DFT results

formula  symmetry  theory  result
triclinic Mg8O16V5  P1  r²SCAN  density 4.00 g/cm³; energy above competing phases 43 meV/atom; cohesive energy 5.65 eV/atom
orthorhombic Cr4Cu3Te8  Imm2  r²SCAN  density 6.46 g/cm³; energy above competing phases 12 meV/atom; cohesive energy 3.28 eV/atom; states at Fermi level 0.22 per eV per atom
triclinic Cl2ISi  P-1  rev-vdW-DF2  density 2.84 g/cm³
rhombohedral ISb2Te  R-3m  r2SCAN+rVV10  density 5.87 g/cm³; energy above competing phases 17 meV/atom; cohesive energy 2.57 eV/atom; states at Fermi level 0.00 per eV per atom
KZrS2F  P21/m  r2SCAN+rVV10  density 3.12 g/cm³; energy above competing phases -9 meV/atom; cohesive energy 5.18 eV/atom
Sr2CoRuO6  C2/m  r2SCAN+U  density 5.98 g/cm³; energy above competing phases -4 meV/atom
tetragonal FeNi5P  P4/mmm  r²SCAN  density 8.05 g/cm³; energy above competing phases 10 meV/atom; cohesive energy 4.77 eV/atom; states at Fermi level 0.24 per eV per atom
GaAl2P3  Cc  r²SCAN  density 2.93 g/cm³; energy above competing phases 3 meV/atom; cohesive energy 4.03 eV/atom
hexagonal GdGe2KZn2  P63/mmc  r²SCAN  density 5.42 g/cm³; energy above competing phases 52 meV/atom; cohesive energy 3.02 eV/atom; states at Fermi level 0.35 per eV per atom
orthorhombic ordered Sr0.8Ca0.2Cl2  Immm  r2SCAN+rVV10  density 3.02 g/cm³; energy above competing phases 19 meV/atom; cohesive energy 4.43 eV/atom
Mn2Pd3  I4/mmm  r²SCAN  density 9.65 g/cm³; energy above competing phases 18 meV/atom; cohesive energy 4.23 eV/atom; states at Fermi level 0.28 per eV per atom
tetragonal Ge2Rh2Tb  I4/mmm  r²SCAN  density 9.73 g/cm³; energy above competing phases -41 meV/atom; states at Fermi level 0.49 per eV per atom